Calculations on the (100) surface of CaCoSi in P4/nmm (d_slab = 17.4 Å) with r2SCAN+rVV10 yield a work function φ of 3.43 eV.
Calculations on P(S) in Hf4SeS in P-6m2 (site fraction 1/4) with PBEsol yield a substitution energy of 0.64 eV.
Calculations on Hf(Nb) in NbMnRh6 in P4/mmm (site fraction 1/4) with PET-OMat-S (machine-learned potential) yield a substitution energy of -0.73 eV.
Calculations on an ultrathin sheet of Sr2SeBr2 in R-3m (layer count 2) with HSE06+D3 yield an E_vac − E_VBM of 7.38 eV.
Calculations on neutral C(i) in Sr3Pt4Zn4 in I-42m (supercell of 33 atoms) with PBEsol yield a density of electronic states g(E) within roughly 0.4 eV on either side of the Fermi level of 0.374 states/eV per atom.
Calculations on SrUO4 in R-3m with M06-SX yield a calculated largest spacing between adjacent energy levels near the Fermi level of 4.202 eV and a calculated electronic gap between occupied and empty levels of 4.202 eV.
Calculations on the (100) surface of InGa2As3 in C2 (6.1 Å film) with SG4 yield an E_vac − E_VBM of 4.80 eV.
With HSE06, we obtain for MgCoGa2 in P21/c (remark: doubtful: it includes the strain energy of another functional's geometry) a formation energy per atom of -0.15 eV per atom.